{"compound": "Li2AgIn", "space_group": "Fm-3m", "method": "LDA", "lowest optical phonon at the zone centre (negative if imaginary) [cm⁻¹]": 104.2}
{"compound": "NbCrSi", "space_group": "P3m1", "method": "PBEsol", "lowest optical phonon at the zone centre (negative if imaginary) [cm⁻¹]": 68.99}
{"compound": "hcp Ru", "system": "under biaxial strain of -3.6% in the (11-20) plane", "method": "MACE-MPA-0 (machine-learned potential)", "lowest optical phonon at the zone centre (negative if imaginary) [cm⁻¹]": 205.5}
{"compound": "SnSiC2", "space_group": "P-4m2", "system": "on the lattice of TiSiC2", "method": "PBEsol", "lowest optical phonon at the zone centre (negative if imaginary) [cm⁻¹]": 229.6}
{"compound": "ordered SnS0.2Te0.8", "space_group": "I4/mmm", "method": "PET-MAD-S 1.6 (machine-learned potential)", "lowest optical phonon at the zone centre (negative if imaginary) [cm⁻¹]": -126.4}
{"compound": "Bi2Te3", "space_group": "R-3m", "system": "-1.6% biaxial strain in the (0001) plane", "method": "LDA", "lowest optical phonon at the zone centre (negative if imaginary) [cm⁻¹]": 43.46}
{"compound": "InGaAlP3", "space_group": "Imm2", "method": "PBEsol", "lowest optical phonon at the zone centre (negative if imaginary) [cm⁻¹]": 73.57}
{"compound": "Li2O", "space_group": "Pn-3m", "method": "LDA+U", "lowest optical phonon at the zone centre (negative if imaginary) [cm⁻¹]": -115.3}
{"compound": "rock-salt ScSb", "space_group": "Fm-3m", "system": "[001] axis strained uniaxially by -1%", "method": "SevenNet-0 (machine-learned potential)", "lowest optical phonon at the zone centre (negative if imaginary) [cm⁻¹]": 133.3}
{"compound": "Si7C3", "space_group": "R3m", "method": "MEAM (force field)", "remark": "doubtful: it relaxed to a cell whose proportions differ from the given one's by over 8%", "lowest optical phonon at the zone centre (negative if imaginary) [cm⁻¹]": 114.9}
{"compound": "MoSSe", "space_group": "P-6m2", "system": "under an applied pressure of 2 GPa", "method": "LDA", "lowest optical phonon at the zone centre (negative if imaginary) [cm⁻¹]": 39.48}
{"compound": "Hg2PF", "space_group": "R3m", "method": "PET-MAD-S 1.6 (machine-learned potential)", "lowest optical phonon at the zone centre (negative if imaginary) [cm⁻¹]": 23.31}
{"compound": "CrB-type NiB", "system": "[001] axis strained uniaxially by +0.75%", "method": "PET-MAD-S 1.6 (machine-learned potential)", "lowest optical phonon at the zone centre (negative if imaginary) [cm⁻¹]": 186.1}
{"compound": "ordered CdS0.5Se0.5", "space_group": "P-4m2", "method": "PBE+D3(BJ)", "lowest optical phonon at the zone centre (negative if imaginary) [cm⁻¹]": 44.27}
{"compound": "orthorhombic Na2CrO4", "method": "LDA", "remark": "doubtful", "lowest optical phonon at the zone centre (negative if imaginary) [cm⁻¹]": -35.73}
{"compound": "SnGe3Si2N8", "space_group": "Pm", "method": "SevenNet-0 (machine-learned potential)", "lowest optical phonon at the zone centre (negative if imaginary) [cm⁻¹]": 87.04}
{"compound": "NiCu2Zn", "space_group": "P4/mmm", "method": "PET-OMAD-S (machine-learned potential)", "lowest optical phonon at the zone centre (negative if imaginary) [cm⁻¹]": 167.2}
{"compound": "Li3Bi", "space_group": "P63/mmc", "system": "[0001] axis strained uniaxially by -0.8%", "method": "PBE", "lowest optical phonon at the zone centre (negative if imaginary) [cm⁻¹]": 38.25}
{"compound": "GaAl2As3", "space_group": "Imm2", "method": "PBEsol", "lowest optical phonon at the zone centre (negative if imaginary) [cm⁻¹]": 80.08}
{"compound": "YScN2", "space_group": "P4/mmm", "method": "PET-MAD-S 1.6 (machine-learned potential)", "lowest optical phonon at the zone centre (negative if imaginary) [cm⁻¹]": 36.69}
{"compound": "TiNbC2", "space_group": "P-6m2", "method": "PBE", "lowest optical phonon at the zone centre (negative if imaginary) [cm⁻¹]": 140.0}
{"compound": "rutile TiO2", "system": "[001] axis strained uniaxially by -1%", "method": "Buckingham (force field)", "lowest optical phonon at the zone centre (negative if imaginary) [cm⁻¹]": 144.6}
{"compound": "C", "system": "free-standing 2D crystal, isotropic in-plane strain of +3.2%", "method": "PBEsol", "lowest optical phonon at the zone centre (negative if imaginary) [cm⁻¹]": 875.2}
{"compound": "Li2VNbO6", "space_group": "R3", "method": "SevenNet-0 (machine-learned potential)", "lowest optical phonon at the zone centre (negative if imaginary) [cm⁻¹]": 127.3}